Simulation summary

LDA+U predicts that a TiVO4(010) slab (space group No. 11) (9.2 Å film) (remark: doubtful: it includes the strain energy of another functional's geometry) has a surface energy of 0.77 J/m².

PET-MAD-S 1.6 (machine-learned potential) gives a Ru2RhPt(110) slab (space group No. 99) (3.8 Å film) a surface energy of 2.63 J/m².

DFT (LDA) predicts that the (001) surface of Mg5Ga2 (space group C2/c) (4.5 Å film) (remark: doubtful: it includes the strain energy of another functional's geometry) has a surface energy of 0.89 J/m².

hybrid DFT (HSE06) gives a KZnP(11-20) slab (space group No. 187) (6.0 Å film) a surface energy of 0.56 J/m².

hybrid DFT (HSE06) predicts that a Pt2Au(100) slab (space group No. 139) (7.0 Å film) (remark: doubtful: it includes the strain energy of another functional's geometry) has a surface energy of 1.56 J/m².

HSE03 gives an AgCu3(110) slab (space group No. 123) (7.6 Å film) (remark: doubtful: it includes the strain energy of another functional's geometry) a surface energy of 1.12 J/m².

DFT (r2SCAN) predicts that an Ag7Al(100) slab (space group No. 139) (10.1 Å film) has a surface energy of 1.07 J/m².

DFT (r2SCAN) gives an IrIn2O6(001) slab (space group No. 58) (13.1 Å film) a surface energy of 1.52 J/m².